compound  symmetry  case  theory  remark  mean electron effective mass [m_e]
InAl₃As₂P₂  P3m1  [112̄0] axis strained uniaxially by -1%  GGA-PBEsol  -  0.36
Ag3PS4  Pmn21  -3.6% uniaxial strain along [010]  GGA-PBEsol  -  0.20
BiSbO4  I41/amd  -  r²SCAN  doubtful  0.83
Cs₄Ag₂AsSb  Amm2  -  HSE  -  0.33
gadolinium vanadate  P4/nbm  -  GGA-PBEsol  -  1.12
Ge₂SeTe  Pmn2₁  under biaxial strain of +1.2% in the (010) plane  GLLB-SC  -  0.33
Mg₆TiO₈  Fm3̄m  [001] axis strained uniaxially by -1%  r²SCAN  doubtful  3.11
chalcopyrite cadmium silicon arsenide  -  (100) in-plane biaxial strain of -2.25%, no out-of-plane cell relaxation  HSE  -  0.32
CsCrSe₂  R3̄m  -  WC  doubtful  0.50
La₂GeBr₂  R3̄m  keeping the La₂SnBr₂ lattice  rVV10  -  0.47
Ga₂AlB₂As₅  Cm  (010) in-plane biaxial strain of +1%, no out-of-plane cell relaxation  AK13  -  0.27
Sn₄Hg₂S₃Te₃  Pm  external pressure of 1 GPa  GGA-PBEsol  -  0.15
BiTlF₆  Fm3̄m  [001] axis strained uniaxially by +2.4%  GGA-PBEsol  -  0.40
Hf4ZrSSe9  P3m1  -  r2SCAN+D3(BJ)  -  0.67
Y2InAlN4  C2/m  -  GGA-PBEsol  doubtful  0.48
Sr2AgAuO4  C2/m  -  HSE  -  1.02
W₃MoO₁₂  I4mm  under biaxial strain of +1% in the (110) plane  r²SCAN  doubtful  0.27
Rb₃KCu₂Sb₂  Pm  under uniaxial strain of -3.6% in the [100] direction, other dimensions fixed  GGA-PBEsol  -  0.44
Cs₂YbBrCl₃  Cmmm  -  GGA-PBEsol  -  0.38
Sn₃GeO₈  Pmmm  (010) in-plane biaxial strain of +1%, no out-of-plane cell relaxation  LDA  -  0.14
C₆N₆O₃  P2₁  under biaxial strain of +0.75% in the (001) plane  HSE06+D3(BJ)  doubtful: the cell may not be fully relaxed  2.48
MgCd3SSe3  P3m1  -4.5% biaxial strain in the (0001) plane  GGA-PBEsol  -  0.10
ZrSn₂S₄Se₂  Cm  [010] axis strained uniaxially by +0.8%  LAK  -  0.79
MgCdZn4Se6  P3m1  -2.25% uniaxial strain along [1-100], other dimensions held  GGA-PBEsol  -  0.10
AtIBr₂  Cmc2₁  external pressure of 4 GPa  r2SCAN+D3(BJ)  doubtful  0.27
HfSn₃S₆Se₂  P3m1  -  SOGGA  -  0.50
MgSc₂SiO₆  R3̄  -  MN12-SX  doubtful  1.64
BaHfSb2O8  C2/m  -0.75% biaxial strain in the (001) plane  GGA-PBEsol  -  0.45
Bi₂VAsO₈  I4̄  -  r²SCAN  -  2.24
C8H20Cl4Se2Sn  P21/c  at 1 GPa  rVV10  -  1.61
Na2H16SO12  P-1  +2.25% biaxial strain in the (001) plane  HSE06+D3  -  0.52
ZnTiCl6  Fm-3m  -  r²SCAN  doubtful  2.24